DFT results

| crystal | symmetry | theory | result |
|---|---|---|---|
| monoclinic Sr3Ga10TiO20 | C2/m | DFT (r2SCAN) | nearest neighbours (Ga–O) 1.81 Å; nearest neighbours (Ti–O) 1.92 Å; nearest neighbours (Sr–O) 2.47 Å |
| tetragonal TlCu2InS4 | I-4 | DFT (r2SCAN) | nearest neighbours (Cu–S) 2.30 Å; nearest neighbours (In–S) 2.50 Å; nearest neighbours (Tl–S) 2.59 Å |
| tetragonal La2Ni3ZnAs4 | P-4m2 | DFT (r2SCAN) | nearest neighbours (Ni–As) 2.39 Å; nearest neighbours (Zn–As) 2.52 Å; nearest neighbours (La–As) 3.18 Å |
| Ba3Sr3Ag2Zn | Amm2 | DFT (r2SCAN) | nearest neighbours (Ba–Ag) 3.36 Å; nearest neighbours (Ba–Zn) 3.44 Å; nearest neighbours (Sr–Zn) 3.54 Å; nearest neighbours (Sr–Ag) 3.58 Å |
| hexagonal YScH2Br4 | P-6m2 | r2SCAN+rVV10 | nearest neighbours (Sc–H) 2.14 Å; nearest neighbours (Y–H) 2.14 Å; nearest neighbours (Sc–Br) 2.80 Å; nearest neighbours (Y–Br) 2.89 Å |
| hexagonal Ce3NbO6Cl3 | P63/m | r2SCAN+U | nearest neighbours (Nb–O) 1.99 Å; nearest neighbours (Ce–O) 2.33 Å; nearest neighbours (Ce–Cl) 3.01 Å |
| Cm(SO4)(OH) | P21/c | DFT (r2SCAN) | nearest neighbours (H–O) 0.97 Å; nearest neighbours (S–O) 1.46 Å; nearest neighbours (Cm–O) 2.37 Å |
| tetragonal SrScPd | P4/nmm | DFT (r2SCAN) | nearest neighbours (Sc–Pd) 2.74 Å; nearest neighbours (Sr–Pd) 3.48 Å |